Relaxed structures from a DFT study of these cases:
- MoCl5 adsorbed on a full inhibitor layer of (dimethylamino)trimethylsilane (bound by SiMe3(NMe2) + H* → SiC3H9* + C2H7N; 2.5 per nm²) on α-cristobalite SiO2(101) with 4.9 single silanols per nm²
- the reaction O-H* + MoCl5 → O-MoCl4* + HCl at a full inhibitor layer of (dimethylamino)trimethylsilane (bound by SiMe3(NMe2) + H* → SiC3H9* + C2H7N; 2.5 per nm²) on α-cristobalite SiO2(101) with 4.9 single silanols per nm²
- the reaction O-[C3H9Si]* + MoCl5 → O-MoCl4* + [C3H9Si]Cl at a full inhibitor layer of (dimethylamino)trimethylsilane (bound by SiMe3(NMe2) + H* → SiC3H9* + C2H7N; 2.5 per nm²) on α-cristobalite SiO2(101) with 4.9 single silanols per nm²
- MoCl5 adsorbed on a full inhibitor layer of (dimethylamino)trimethylsilane (bound by SiMe3(NMe2) + H* → SiC3H9* + C2H7N; 2.5 per nm²), less one molecule per cell, on α-cristobalite SiO2(101) with 4.9 single silanols per nm²
- the reaction O-H* + MoCl5 → O-MoCl4* + HCl at a full inhibitor layer of (dimethylamino)trimethylsilane (bound by SiMe3(NMe2) + H* → SiC3H9* + C2H7N; 2.5 per nm²), less one molecule per cell, on α-cristobalite SiO2(101) with 4.9 single silanols per nm²
- the reaction O-[C3H9Si]* + MoCl5 → O-MoCl4* + [C3H9Si]Cl at a full inhibitor layer of (dimethylamino)trimethylsilane (bound by SiMe3(NMe2) + H* → SiC3H9* + C2H7N; 2.5 per nm²), less one molecule per cell, on α-cristobalite SiO2(101) with 4.9 single silanols per nm²

They can include metastable forms and reference structures, such as a clean host or a free molecule. Learned potentials proposed many of the starting structures, and made any amorphous part.

A slab (C12Cl5H48MoO64Si36, net moment 1 μB), relaxed in r2SCAN+rVV10 with the first 40 atoms held:
166
Lattice="12.8567 0 0 -2.0524 12.6918 0 0 0 27.5" pbc="T T F"
H 7.08 2.814 6
H 3.353 5.987 6
H -0.375 9.16 6
H 8.755 12.333 6
H 1.73 0.184 6.474
H 10.859 3.357 6.474
H 7.132 6.53 6.474
H 3.405 9.703 6.474
O 5.86 1.102 7.332
O 2.133 4.275 7.332
O 11.262 7.448 7.332
O 7.535 10.621 7.332
Si 6.589 2.542 7.355
Si 2.862 5.715 7.355
Si -0.866 8.888 7.355
Si 8.264 12.061 7.355
Si 2.254 0.295 7.843
O 9.267 0.518 7.773
Si 11.383 3.467 7.843
O 5.539 3.691 7.773
Si 7.656 6.64 7.843
O 1.812 6.864 7.773
Si 3.929 9.813 7.843
O 10.941 10.037 7.773
O 0 2.816 7.898
O 9.129 5.989 7.898
O 5.402 9.162 7.898
O 1.675 12.335 7.898
Si 5.232 0.017 8.345
O 2.383 1.84 8.29
Si 1.505 3.19 8.345
O 11.512 5.013 8.29
Si 10.634 6.363 8.345
O 7.785 8.186 8.29
Si 6.907 9.536 8.345
O 4.058 11.358 8.29
O 7.806 2.577 8.414
O 4.078 5.75 8.414
O 0.351 8.923 8.414
O 9.481 12.096 8.414
Si 9.099 1.718 8.844
Si 5.378 4.893 8.847
Si 1.647 8.065 8.84
Si 10.784 11.241 8.848
O 10.407 2.668 8.867
O 6.682 5.847 8.864
O 2.953 9.016 8.865
O -0.774 12.2 8.862
O 5.219 0.654 9.832
O 1.568 3.804 9.84
O 10.649 6.969 9.844
O 6.987 10.145 9.842
O 8.843 1.12 10.32
O 5.183 4.317 10.34
O 1.401 7.46 10.312
O 10.634 10.667 10.346
O 0.1 2.151 11.234
O 5.517 8.473 11.204
Si 4.619 0.4 11.308
Si 0.918 3.543 11.29
O 9.26 5.298 11.325
Si 10.031 6.72 11.313
Si 6.336 9.865 11.29
O 1.798 11.668 11.306
O -0.095 4.756 11.622
O 5.316 11.072 11.621
O 3.621 1.592 11.737
O 9.034 7.931 11.682
Si 9.41 1.284 11.822
Si 1.97 7.646 11.81
O 10.879 0.624 11.91
Si 5.701 4.524 11.857
O 3.433 6.976 11.919
Si -1.733 10.89 11.872
O 7.153 3.85 12.054
O -0.277 10.243 12.136
O 9.546 2.839 12.227
O 2.116 9.205 12.189
Si 12.375 1.093 12.309
O 5.839 6.084 12.255
Si 4.942 7.428 12.294
O -1.621 12.452 12.27
O 5.834 0.4 12.376
Si 8.692 4.205 12.383
O 11.214 6.728 12.421
Si 1.281 10.576 12.391
O 2.041 3.524 12.456
O 7.448 9.82 12.469
Si 5.081 12.212 12.74
O 8.419 0.495 12.83
O 4.643 3.802 12.837
Si -0.308 5.884 12.758
O 0.954 6.891 12.816
Si 8.843 9.065 12.826
O 10.043 10.151 12.809
Si 3.412 2.75 12.855
O 5.003 8.142 13.739
O 12.393 1.795 13.76
O 8.774 4.757 13.904
O 1.505 11.127 13.903
O -0.573 5.198 14.211
H 2.425 11.275 14.16
O 4.727 11.516 14.173
O 3.286 2.159 14.342
H 9.632 5.022 14.251
O 8.815 8.413 14.293
H -0.128 4.359 14.372
H 5.139 10.664 14.355
H -0.94 8.281 14.489
H 6.291 2.754 14.737
H 2.82 6.181 14.68
H 9.825 0.383 15.019
H 10.38 11.654 15.047
H 6.257 1.031 15.141
H 5.853 5.426 15.126
H -1.19 9.915 15.096
H 2.26 7.78 15.168
Si 12.086 1.357 15.335
H 9.724 2.119 15.305
Si 4.73 7.636 15.304
C -1.34 8.862 15.323
H -0.929 12.458 15.301
H 6.989 6.729 15.414
C 2.987 6.994 15.393
C 5.956 2.024 15.477
C 10.252 1.206 15.596
C -1.971 12.428 15.63
C 6.006 6.345 15.696
Si 9.751 8.377 15.674
Si 4.121 2.115 15.783
H 10.562 6.048 15.821
H 0.9 3.046 16.008
H 1.517 12.408 16.111
H 3.966 4.555 16.186
H -0.74 8.626 16.207
H 5.92 9.61 16.227
H 4.166 9.88 16.224
H 8.857 6.114 16.333
H 6.493 2.227 16.408
C -0.083 2.741 16.376
H 12.108 3.608 16.362
H 2.774 6.607 16.39
C 9.812 6.64 16.354
C 4.948 9.134 16.387
H 8.646 10.466 16.433
C 3.54 0.619 16.726
H 10.032 1.019 16.652
H 10.862 12.119 16.678
C 3.73 3.657 16.757
H 6.021 6.087 16.758
C 8.911 9.511 16.893
H 2.515 0.741 17.083
H 2.681 3.712 17.054
H 7.993 9.054 17.271
H 0.035 2.438 17.42
H 10.14 6.699 17.397
H 4.898 8.845 17.44
H 4.178 0.459 17.599
H 4.332 3.683 17.67
H 9.555 9.718 17.75
Cl 0.342 5.89 17.876
Cl 1.675 9.489 18.158
Cl 3.208 6.851 19.131
Mo 1.014 7.585 19.127
Cl -1.123 8.455 19.265
Cl 1.038 7.458 21.364

A slab (C12Cl5H48MoO64Si36, net moment 1 μB), relaxed in r2SCAN+rVV10 with the first 40 atoms held:
166
Lattice="12.8567 0 0 -2.0524 12.6918 0 0 0 27.5" pbc="T T F"
H 7.08 2.814 6
H 3.353 5.987 6
H -0.375 9.16 6
H 8.755 12.333 6
H 1.73 0.184 6.474
H 10.859 3.357 6.474
H 7.132 6.53 6.474
H 3.405 9.703 6.474
O 5.86 1.102 7.332
O 2.133 4.275 7.332
O 11.262 7.448 7.332
O 7.535 10.621 7.332
Si 6.589 2.542 7.355
Si 2.862 5.715 7.355
Si -0.866 8.888 7.355
Si 8.264 12.061 7.355
Si 2.254 0.295 7.843
O 9.267 0.518 7.773
Si 11.383 3.467 7.843
O 5.539 3.691 7.773
Si 7.656 6.64 7.843
O 1.812 6.864 7.773
Si 3.929 9.813 7.843
O 10.941 10.037 7.773
O 0 2.816 7.898
O 9.129 5.989 7.898
O 5.402 9.162 7.898
O 1.675 12.335 7.898
Si 5.232 0.017 8.345
O 2.383 1.84 8.29
Si 1.505 3.19 8.345
O 11.512 5.013 8.29
Si 10.634 6.363 8.345
O 7.785 8.186 8.29
Si 6.907 9.536 8.345
O 4.058 11.358 8.29
O 7.806 2.577 8.414
O 4.078 5.75 8.414
O 0.351 8.923 8.414
O 9.481 12.096 8.414
Si 9.102 1.721 8.844
Si 5.376 4.896 8.844
Si 1.647 8.065 8.842
Si 10.78 11.24 8.846
O 10.409 2.67 8.865
O 6.683 5.845 8.865
O 2.954 9.015 8.865
O -0.772 12.192 8.864
O 5.257 0.624 9.847
O 1.567 3.795 9.842
O 10.666 6.972 9.841
O 6.984 10.115 9.855
O 8.858 1.15 10.331
O 5.154 4.334 10.336
O 1.404 7.471 10.318
O 10.576 10.667 10.338
O 0.137 2.099 11.23
Si 4.651 0.33 11.314
Si 0.944 3.498 11.3
O 9.269 5.283 11.294
Si 10.07 6.69 11.311
O 5.561 8.418 11.264
Si 6.363 9.821 11.313
O 1.833 11.598 11.279
O 3.632 1.506 11.729
O -0.082 4.69 11.663
O 9.063 7.886 11.709
O 5.336 11.021 11.65
Si 9.419 1.297 11.837
Si 5.705 4.481 11.846
Si 1.977 7.628 11.817
Si -1.74 10.852 11.849
O 10.886 0.632 11.918
O 3.441 6.952 11.9
O 7.171 3.819 11.953
O -0.285 10.171 11.998
O 2.121 9.178 12.245
Si 12.396 1.061 12.315
O 9.547 2.84 12.303
O 5.83 6.024 12.329
Si 4.938 7.378 12.334
O -1.621 12.403 12.281
O 5.827 0.298 12.43
O 2.087 3.461 12.443
Si 8.687 4.207 12.359
O 11.249 6.668 12.414
Si 1.246 10.535 12.354
O 7.485 9.784 12.484
O 8.407 0.508 12.817
Si 3.441 2.669 12.842
O 4.685 3.702 12.812
Si -0.272 5.833 12.791
O 0.97 6.866 12.817
Si 8.875 9.026 12.845
O 10.075 10.109 12.829
Si 5.122 12.161 12.775
O 12.432 1.765 13.766
O 4.942 8.079 13.791
O 8.802 4.77 13.877
O 1.28 11.125 13.862
H 8.634 5.703 14.046
H 5.01 10.504 14.245
O 4.94 11.465 14.232
H 2.073 11.554 14.196
O 3.345 2.063 14.324
H -0.513 4.239 14.318
O -0.4 5.193 14.271
H -0.94 8.22 14.317
O 8.853 8.351 14.308
H 3.589 5.392 14.603
H 8.261 12.369 14.637
H 6.384 2.615 14.851
H 2.289 6.557 14.863
H 9.624 1.226 15.112
H -1.046 9.792 15.091
C 3.256 6.218 15.239
C -1.246 8.73 15.231
H -1.664 11.788 15.214
Si 12.099 1.26 15.323
Si 4.517 7.581 15.329
C 10.403 0.499 15.352
H 1.533 0.385 15.542
H 5.573 4.049 15.482
H 6.573 6.24 15.498
H 2.972 9.487 15.638
H 3.264 12.514 15.594
C 5.744 2.985 15.656
Si 9.839 8.352 15.665
C 0.537 0.013 15.788
Si 4.154 2.022 15.777
H 10.29 5.926 15.766
H -0.598 8.375 16.038
H 11.348 3.478 16.138
C 6.076 6.973 16.139
C 4.536 0.257 16.227
H 3.099 5.819 16.245
C 3.812 9.066 16.2
H 1.597 12.312 16.203
H 10.191 0.093 16.344
H 0.247 3.319 16.297
H 6.776 7.795 16.301
H 9.122 10.614 16.349
C 12.156 2.784 16.388
C 9.772 6.644 16.406
H 4.548 9.86 16.355
H 6.293 2.888 16.598
H 8.755 6.289 16.583
H 2.602 3.698 16.74
C 9.177 9.64 16.839
H -1.548 12.446 16.849
C 3.028 2.749 17.07
H 5.879 6.492 17.101
H 4.925 0.237 17.249
H 3.433 8.779 17.184
H 8.181 9.399 17.216
H 2.202 2.073 17.302
H 12.035 2.508 17.44
H 10.292 6.654 17.368
H 9.84 9.746 17.702
H 3.578 2.928 17.997
Cl 8.989 3.104 17.989
Cl 5.773 12.13 18.075
Cl 10.645 0.48 19.107
Mo 8.48 1.293 19.143
Cl 6.255 1.894 19.341
Cl 8.601 1.299 21.382

A slab (C12Cl5H48MoO64Si36, net moment 1 μB), relaxed in r2SCAN+rVV10 with the first 40 atoms held:
166
Lattice="12.8567 0 0 -2.0524 12.6918 0 0 0 27.5" pbc="T T F"
H 7.08 2.814 6
H 3.353 5.987 6
H -0.375 9.16 6
H 8.755 12.333 6
H 1.73 0.184 6.474
H 10.859 3.357 6.474
H 7.132 6.53 6.474
H 3.405 9.703 6.474
O 5.86 1.102 7.332
O 2.133 4.275 7.332
O 11.262 7.448 7.332
O 7.535 10.621 7.332
Si 6.589 2.542 7.355
Si 2.862 5.715 7.355
Si -0.866 8.888 7.355
Si 8.264 12.061 7.355
Si 2.254 0.295 7.843
O 9.267 0.518 7.773
Si 11.383 3.467 7.843
O 5.539 3.691 7.773
Si 7.656 6.64 7.843
O 1.812 6.864 7.773
Si 3.929 9.813 7.843
O 10.941 10.037 7.773
O 0 2.816 7.898
O 9.129 5.989 7.898
O 5.402 9.162 7.898
O 1.675 12.335 7.898
Si 5.232 0.017 8.345
O 2.383 1.84 8.29
Si 1.505 3.19 8.345
O 11.512 5.013 8.29
Si 10.634 6.363 8.345
O 7.785 8.186 8.29
Si 6.907 9.536 8.345
O 4.058 11.358 8.29
O 7.806 2.577 8.414
O 4.078 5.75 8.414
O 0.351 8.923 8.414
O 9.481 12.096 8.414
Si 9.1 1.718 8.845
Si 5.377 4.893 8.846
Si 1.647 8.065 8.838
Si 10.785 11.241 8.849
O 10.407 2.668 8.866
O 6.681 5.846 8.864
O 2.953 9.016 8.865
O -0.774 12.2 8.861
O 5.217 0.654 9.833
O 1.567 3.804 9.839
O 10.649 6.969 9.844
O 6.99 10.144 9.841
O 8.846 1.119 10.321
O 5.177 4.317 10.338
O 1.401 7.457 10.308
O 10.639 10.67 10.349
O 0.107 2.149 11.238
O 5.519 8.473 11.206
Si 4.62 0.403 11.31
Si 0.919 3.545 11.292
O 9.262 5.296 11.324
Si 10.032 6.718 11.313
Si 6.338 9.864 11.288
O 1.796 11.672 11.311
O -0.092 4.759 11.625
O 5.317 11.073 11.612
O 3.625 1.595 11.744
O 9.033 7.928 11.683
Si 9.414 1.283 11.824
Si 1.974 7.645 11.803
O 10.883 0.626 11.913
Si 5.703 4.522 11.853
O 3.436 6.973 11.91
Si -1.731 10.89 11.877
O 7.154 3.843 12.037
O -0.274 10.243 12.144
O 9.546 2.838 12.23
O 2.122 9.206 12.178
Si 12.379 1.094 12.316
O 5.844 6.082 12.251
Si 4.943 7.423 12.291
O -1.621 12.45 12.28
O 5.838 0.398 12.375
Si 8.689 4.202 12.378
O 11.212 6.726 12.424
Si 1.285 10.573 12.391
O 2.046 3.531 12.455
O 7.448 9.821 12.468
Si 5.084 12.208 12.734
O 8.423 0.49 12.83
O 4.649 3.805 12.839
Si -0.305 5.89 12.759
O 0.958 6.897 12.812
Si 8.841 9.063 12.826
O 10.044 10.145 12.81
Si 3.415 2.756 12.858
O 4.997 8.13 13.741
O 12.399 1.803 13.76
O 8.749 4.755 13.899
O 1.523 11.112 13.907
H 2.447 11.269 14.147
O -0.568 5.219 14.217
O 4.731 11.499 14.162
O 3.285 2.174 14.348
H 9.594 5.042 14.259
O 8.801 8.412 14.292
H 5.138 10.641 14.326
H -0.03 4.456 14.45
H -0.955 8.349 14.506
H 6.299 2.694 14.746
H 2.895 6.075 14.676
H 9.722 0.645 15.07
H 6.236 0.967 15.126
H 5.934 5.445 15.138
H 2.256 7.654 15.125
H 10.191 11.705 15.084
H -1.267 9.959 15.151
Si 12.06 1.438 15.345
H 9.774 2.394 15.284
Si 4.73 7.611 15.303
H 7.017 6.791 15.428
C 3.011 6.904 15.38
C -1.381 8.895 15.351
H -1.078 12.409 15.384
C 5.952 1.96 15.476
C 10.221 1.451 15.612
C 6.049 6.37 15.707
Si 9.726 8.347 15.679
C 10.727 12.451 15.678
Si 4.121 2.09 15.785
H 10.588 6.033 15.757
H 1 3.017 15.944
H 1.44 12.4 16.051
H -0.783 8.652 16.234
H 4.125 9.867 16.165
H 4.139 4.515 16.277
H 8.885 6.053 16.286
C 9.83 6.596 16.309
H 5.873 9.599 16.254
H 6.495 2.141 16.408
C 0.017 2.776 16.358
H -0.589 3.685 16.385
H 2.789 6.52 16.378
C 4.896 9.123 16.378
H 8.573 10.387 16.509
C 3.496 0.589 16.695
H 9.991 1.328 16.674
H 10.65 12.156 16.727
C 3.786 3.622 16.792
H 6.07 6.115 16.769
C 8.852 9.418 16.93
H 2.73 3.763 17.027
H 2.477 0.738 17.06
H 10.171 6.633 17.349
H 7.94 8.928 17.282
H 0.169 2.459 17.393
H 4.805 8.85 17.433
H 4.132 0.384 17.561
H 4.328 3.559 17.74
Cl 1.607 9.564 17.775
H 9.483 9.601 17.803
Cl 0.476 5.926 18.196
Cl 3.282 7.053 19.148
Mo 1.123 7.874 19.103
Cl -1.107 8.442 19.281
Cl 1.276 8.138 21.327

A slab (C12H48O64Si36), relaxed in r2SCAN+rVV10 with the first 40 atoms held:
160
Lattice="12.8567 0 0 -2.0524 12.6918 0 0 0 25" pbc="T T F"
H 7.08 2.814 6
H 3.353 5.987 6
H -0.375 9.16 6
H 8.755 12.333 6
H 1.73 0.184 6.474
H 10.859 3.357 6.474
H 7.132 6.53 6.474
H 3.405 9.703 6.474
O 5.86 1.102 7.332
O 2.133 4.275 7.332
O 11.262 7.448 7.332
O 7.535 10.621 7.332
Si 6.589 2.542 7.355
Si 2.862 5.715 7.355
Si -0.866 8.888 7.355
Si 8.264 12.061 7.355
Si 2.254 0.295 7.843
O 9.267 0.518 7.774
Si 11.383 3.467 7.843
O 5.539 3.691 7.774
Si 7.656 6.64 7.843
O 1.812 6.864 7.774
Si 3.929 9.813 7.843
O 10.941 10.037 7.774
O 0 2.816 7.898
O 9.129 5.989 7.898
O 5.402 9.162 7.898
O 1.675 12.335 7.898
Si 5.232 0.017 8.345
O 2.383 1.84 8.29
Si 1.505 3.19 8.345
O 11.512 5.013 8.29
Si 10.634 6.363 8.345
O 7.785 8.186 8.29
Si 6.907 9.536 8.345
O 4.058 11.358 8.29
O 7.806 2.577 8.414
O 4.078 5.75 8.414
O 0.351 8.923 8.414
O 9.481 12.096 8.414
Si 9.1 1.719 8.847
Si 5.375 4.895 8.844
Si 1.648 8.065 8.84
Si 10.784 11.242 8.85
O 10.408 2.669 8.867
O 6.683 5.844 8.866
O 2.953 9.017 8.865
O -0.773 12.198 8.862
O 5.231 0.653 9.831
O 1.568 3.804 9.838
O 10.664 6.962 9.845
O 6.99 10.13 9.849
O 8.848 1.14 10.333
O 5.141 4.333 10.335
O 1.411 7.459 10.312
O 10.628 10.68 10.354
O 0.121 2.135 11.24
O 5.536 8.443 11.226
Si 4.628 0.386 11.303
Si 0.93 3.535 11.292
O 9.264 5.289 11.321
Si 10.06 6.698 11.317
Si 6.347 9.839 11.298
O 1.806 11.655 11.289
O -0.09 4.739 11.631
O 5.323 11.042 11.629
O 3.627 1.574 11.729
O 9.05 7.902 11.686
Si 9.405 1.285 11.842
Si 5.694 4.505 11.84
Si 1.976 7.643 11.812
O 10.88 0.64 11.923
O 3.438 6.966 11.927
Si -1.734 10.888 11.881
O 7.152 3.826 11.951
O -0.273 10.245 12.125
O 2.127 9.204 12.19
Si 12.378 1.1 12.327
O 9.52 2.831 12.297
O 5.844 6.056 12.288
Si 4.945 7.404 12.314
O -1.637 12.444 12.307
O 5.84 0.376 12.374
O 2.066 3.518 12.443
Si 8.669 4.2 12.366
O 11.235 6.701 12.427
Si 1.286 10.572 12.382
O 7.463 9.792 12.476
Si 5.083 12.186 12.742
O 8.422 0.467 12.835
Si 3.422 2.729 12.85
O 4.668 3.767 12.839
Si -0.28 5.863 12.78
O 0.958 6.902 12.818
Si 8.859 9.037 12.826
O 10.055 10.124 12.817
O 12.392 1.831 13.765
O 4.998 8.115 13.763
O 8.779 4.728 13.894
O 1.5 11.135 13.89
H 8.551 5.64 14.098
H -0.422 4.214 14.249
O -0.41 5.177 14.24
H 2.418 11.285 14.155
O 4.73 11.483 14.172
O 3.296 2.126 14.33
O 8.828 8.351 14.284
H 5.117 10.615 14.329
H -0.916 8.323 14.461
H 6.313 2.618 14.688
H 2.775 6.17 14.839
H 10.22 11.683 15.022
H 9.736 0.631 15.053
H 5.954 5.486 15.121
H -1.239 9.925 15.117
H 6.239 0.916 15.167
H 2.275 7.817 15.202
H 9.795 2.372 15.342
Si 4.726 7.644 15.339
C -1.334 8.859 15.316
H -1.051 12.395 15.317
Si 12.077 1.413 15.351
C 5.964 1.929 15.461
C 2.979 7.028 15.484
C 10.239 1.413 15.626
H 10.427 5.911 15.605
H 7.001 6.839 15.558
C 10.757 12.421 15.624
C 6.028 6.379 15.746
Si 9.781 8.304 15.663
Si 4.134 2.086 15.768
H 1.042 2.927 15.999
H 4.015 4.533 16.076
H -0.712 8.623 16.185
H 5.924 9.638 16.225
H 1.479 12.401 16.152
C 9.865 6.553 16.288
H 4.169 9.889 16.273
H 6.513 2.159 16.379
C 0.046 2.715 16.392
H -0.514 3.652 16.417
C 4.963 9.151 16.408
H 8.893 6.094 16.477
H 2.75 6.73 16.511
H 8.674 10.363 16.512
C 3.494 0.632 16.736
H 10.015 1.244 16.684
C 3.803 3.665 16.7
H 10.698 12.105 16.668
H 5.996 6.064 16.791
C 8.929 9.383 16.923
H 2.457 0.787 17.042
H 2.771 3.746 17.043
H 10.408 6.565 17.238
H 8.005 8.914 17.271
H 0.156 2.373 17.424
H 4.951 8.857 17.462
H 4.09 0.488 17.641
H 4.453 3.725 17.578
H 9.566 9.545 17.796

A slab (C12Cl5H48MoO64Si36, net moment 1 μB), relaxed in r2SCAN+rVV10 with the first 40 atoms held:
166
Lattice="12.8567 0 0 -2.0524 12.6918 0 0 0 27.5" pbc="T T F"
H 7.08 2.814 6
H 3.353 5.987 6
H -0.375 9.16 6
H 8.755 12.333 6
H 1.73 0.184 6.474
H 10.859 3.357 6.474
H 7.132 6.53 6.474
H 3.405 9.703 6.474
O 5.86 1.102 7.332
O 2.133 4.275 7.332
O 11.262 7.448 7.332
O 7.535 10.621 7.332
Si 6.589 2.542 7.355
Si 2.862 5.715 7.355
Si -0.866 8.888 7.355
Si 8.264 12.061 7.355
Si 2.254 0.295 7.843
O 9.267 0.518 7.773
Si 11.383 3.467 7.843
O 5.539 3.691 7.773
Si 7.656 6.64 7.843
O 1.812 6.864 7.773
Si 3.929 9.813 7.843
O 10.941 10.037 7.773
O 0 2.816 7.898
O 9.129 5.989 7.898
O 5.402 9.162 7.898
O 1.675 12.335 7.898
Si 5.232 0.017 8.345
O 2.383 1.84 8.29
Si 1.505 3.19 8.345
O 11.512 5.013 8.29
Si 10.634 6.363 8.345
O 7.785 8.186 8.29
Si 6.907 9.536 8.345
O 4.058 11.358 8.29
O 7.806 2.577 8.414
O 4.078 5.75 8.414
O 0.351 8.923 8.414
O 9.481 12.096 8.414
Si 9.102 1.718 8.849
Si 5.373 4.892 8.832
Si 1.646 8.066 8.833
Si 10.782 11.242 8.84
O 10.406 2.671 8.865
O 6.676 5.85 8.865
O 2.957 9.014 8.865
O -0.77 12.191 8.863
O 1.578 3.848 9.81
O 10.723 6.988 9.828
O 5.262 0.636 9.854
O 6.911 10.04 9.917
O 8.901 1.11 10.333
O 5.153 4.246 10.285
O 1.389 7.463 10.296
O 10.566 10.668 10.326
O 0.247 2.046 11.121
O 9.272 5.269 11.153
Si 0.975 3.484 11.259
Si 10.107 6.647 11.274
O 1.982 11.542 11.257
Si 4.732 0.301 11.352
Si 6.417 9.785 11.441
O 5.561 8.435 11.558
O -0.082 4.63 11.666
O 9.113 7.854 11.677
Si 9.532 1.309 11.812
Si 5.759 4.397 11.766
O 3.466 6.864 11.777
Si 2.014 7.569 11.774
O -0.179 10.16 11.824
Si -1.64 10.835 11.796
O 10.991 0.634 11.895
O 3.685 1.41 11.879
O 7.229 3.736 11.853
O 5.489 10.996 11.966
O 9.661 2.871 12.182
Si 8.735 4.189 12.24
O 5.903 5.952 12.177
O 2.19 9.106 12.24
Si 12.517 1.054 12.262
Si 1.335 10.479 12.298
O -1.527 12.377 12.251
O 5.957 0.299 12.425
O 2.158 3.479 12.351
O 11.243 6.584 12.417
Si 4.917 7.217 12.403
O 7.624 9.727 12.567
O 4.756 3.654 12.772
Si -0.253 5.789 12.78
O 1.001 6.808 12.763
Si 9.057 8.957 12.85
O 10.235 10.045 12.803
O 8.558 0.57 12.876
Si 3.463 2.68 12.869
Si 5.246 12.266 12.923
O -0.232 1.841 13.648
O 8.86 4.788 13.734
O 1.335 11.119 13.774
H 2.853 5.205 13.928
H 8.515 5.658 13.949
O 4.77 7.522 13.976
H 6.895 9.698 14.085
O -0.42 5.201 14.274
H -0.699 8.315 14.292
O 9.066 8.27 14.299
O 3.228 2.322 14.409
H 5.958 2.798 14.544
H 6.364 4.837 14.544
H 1.927 10.77 14.46
O 5.074 11.825 14.514
H 0.368 4.836 14.687
H 9.673 1.911 14.831
H 6.218 1.116 14.927
C 2.941 5.617 14.931
H 10.49 3.47 14.973
H 2.174 6.391 15.036
H -1.037 9.847 15.097
H 9.703 11.998 15.088
Si 12.15 1.746 15.243
C -1.074 8.762 15.214
C 5.855 2.052 15.33
Si 4.559 6.468 15.269
Cl 6.564 9.414 15.343
C 10.445 2.455 15.372
C 6.157 5.513 15.367
H 6.94 6.28 15.38
H 10.5 5.738 15.512
H -1.468 12.378 15.45
H 1.03 12.401 15.597
H 1.346 3.022 15.735
H 2.733 4.834 15.658
Si 10.069 8.184 15.66
C 10.354 12.646 15.681
Si 4.056 1.975 15.818
H -0.384 8.493 16.019
Cl 3.154 10.211 16.102
H 6.504 2.343 16.154
C 10.058 6.421 16.236
C 0.407 2.844 16.26
H 6.255 4.949 16.296
Mo 5.214 11.37 16.32
C 3.231 0.419 16.408
H 10.131 2.523 16.417
H -0.076 3.8 16.477
H 9.049 6.074 16.473
Cl 7.212 12.479 16.512
H 9.144 10.263 16.699
H 10.172 12.429 16.735
H 2.241 0.717 16.765
C 4.386 7.198 16.962
C 9.397 9.253 17.024
H 4.379 4.138 17.063
H 3.581 7.919 17.08
H 0.647 2.381 17.22
C 3.848 3.201 17.215
H 10.646 6.354 17.157
H 1.686 12.612 17.23
H 5.307 7.637 17.338
H 2.816 3.418 17.489
H 8.51 8.821 17.49
H 4.157 6.342 17.606
Cl 6.325 0.162 17.736
H 10.166 9.34 17.798
H 4.313 2.713 18.08
Cl 5.759 10.051 18.133
